Crystal; Space group; System; Functional; Remark; Result
β-phase Ga2O3(010) surface after hydroxylation, with areal densities of 5.8 nm⁻² for terminal OH and 5.8 nm⁻² for bridging OH; -; reaction O-H* + Ti(OiPr)4 → O-Ti(OiPr)3* + iPrOH (first ligand exchange), surface cell area 1.37 nm²; r²SCAN+rVV10; not checked against measurements; "adsorption energy prior to reaction, negative for binding -1.95 eV; E_rxn (separated products vs. separated reactants) -0.50 eV; reaction energy ΔE, separated reactants → separated products, at the most favorable site found -1.95 eV; reaction energy excluding product desorption (separated reactants to adsorbed products) -1.95 eV; energy required to desorb the gaseous product 1.46 eV"
4H-CSi; P6_3mc; Sc at the Si position next to B at the C position, 4H polytype, charge -1, spin 1/2, on the hexagonal site of C and the quasi-cubic site of Si, about Cs symmetry, nucleus: C with 4 Si at 1.86 to 1.90 Å, 2.82 Å from the atom with the most spin, mean of 2 alike; r²SCAN on HSE06 geometries; -; atomic spin population (Voronoi partitioning) 0.043 electrons
(2×1) Si(100) with one hydrogen atom chemisorbed on each atom of the surface dimers; -; "etch step F2(g) → F (on the site's neighbour Si) + F (on the site's own Si), with the surface's Si-Si parted (the first reaction of F2 near the Si-Si dimer bond of (*Si)2(*SiH)SiH; doped with As; As in place of a subsurface Si, two bonds from the site), 1.18 nm² supercell"; r²SCAN+rVV10; "a state is metallic, and so sensitive to the k-mesh; for very heavy doping, and the dopant's effect is uncertain by about 0.1 eV; its k-points omit Γ, so the gap may be too wide"; calculated E_gap (thin slab, incl. surface states, products adsorbed) 0.04 eV
amorphous ternary oxide containing gallium and zinc in a mole ratio of 1 to 2; -; "O atom (bonded to 4 Zn; 3.97 Å from the defect) at interstitial H (charge +1; as a hydroxyl; nearest metals Ga at 2.4 Å, Zn at 2.4 Å, Zn at 2.5 Å, Zn at 2.9 Å and Zn at 3.0 Å)"; r2SCAN meta-GGA; "not checked against measurements; a learned potential made the glass; includes a lasting rearrangement of the glass; without the cell's charged background, about 0.2 eV higher per unit of positive charge; with the core hole its sign may differ"; "initial-state chemical shift of the O 1s binding energy from its mean in the defect-free film 0.06 eV; initial-state oxygen 1s core-electron binding energy minus that of the same atom without the defect 0.05 eV"
wurtzite AlN; -; Zr at the Al position next to Mg at the Al position, energetically preferred configuration in each charge state; DD-r²SCAN; not checked against measurements; "lowest principal value of the elastic dipole tensor for q = +1, EF = E_VBM (positive = expansive) 16.9 eV; intermediate principal value of the elastic dipole tensor (positive = expansive) for charge state +1, Fermi level at the VBM 19.8 eV; maximum eigenvalue of the elastic dipole tensor Pij for q = +1 and EF = E_VBM (positive = expansive) 20.0 eV"
alpha-Al2O3; -; interstitial Fe, N↑ − N↓ equivalent to 0 μB at q = +2 and 1 μB at q = +1, higher-lying local minimum at q = +1; HSE06 hybrid DFT; "the spin is unsure; a lower electronic state was found; such values missed their lab check"; "emission linewidth at 0 K for electron capture by the +2 charge state 0.86 eV; PL band width W(0 K) for hole capture by the +1 state 0.85 eV"
reaction SiHCl3* → SiCl3* + H* on Si-terminated IrSi(011) (axes b < a < c) precovered with 2.5 CH2CHCH2 per nm²; -; 1.57 nm² surface supercell; harmonic transition-state theory on rev-vdW-DF2; "this method missed its lab check on clean surfaces' barriers; the saddle has no imaginary mode on a rigid slab; may be too fast, as any rise to the separated fragments isn't counted"; "200 °C forward rate constant, log10(k/s⁻¹) 4.1; 300 °C forward rate constant, log10(k/s⁻¹) 5.5; 400 °C forward rate constant, log10(k/s⁻¹) 6.5; log10 γ (reaction probability per gas-phase collision with the surface, no blocking by the layer, 300 °C) -7.4"
clean Ge(001)-2×1; -; reaction H2S(g) → SH* + H* (dissociative adsorption) at neighbouring atoms of two dimers in one row (bare Ge and bare Ge), 2.56 nm² cell; RPBE//r²SCAN+rVV10; r2SCAN+rVV10 missed its lab check on barriers; "barrier height referenced to the adsorbed state 0.26 eV; apparent barrier referenced to separated reactants 0.00 eV; reverse barrier 0.84 eV"